1. NiPd3Si4 (P21/m): r2SCAN net spin moment 0.00 μ_B/atom
2. Be2GeO4 (R-3): HSE06 net spin moment 0.00 μ_B/atom
3. Li6NiSc2O7 (P-1): r2SCAN+rVV10 net spin moment 0.00 μ_B/atom
4. bismuth selenide (C2/m): HSE06+D3 net spin moment 0.00 μ_B/atom
5. VW2O6 (P42/mnm): r2SCAN net spin moment 0.00 μ_B/atom
6. LiCa2AlC2 (Ibam): r2SCAN net spin moment 0.00 μ_B/atom
7. bismuth sulfide (R-3m): r2SCAN+D4 net spin moment 0.00 μ_B/atom
8. tin monosulfide (R3m): r2SCAN+rVV10 net spin moment 0.00 μ_B/atom
9. Sc3TiRh4AsTe3 (Pm): r2SCAN+rVV10 net spin moment 0.00 μ_B/atom
10. Cs4Dy3BiSe2S6 (R-3m): r2SCAN (remark: 4f moments left out) net spin moment 0.00 μ_B/atom
11. Mg5Sn3(CN2)2N6 (R-3m): r2SCAN net spin moment 0.00 μ_B/atom
12. Zr2NbO2N3 (Cmc21): r2SCAN net spin moment 0.00 μ_B/atom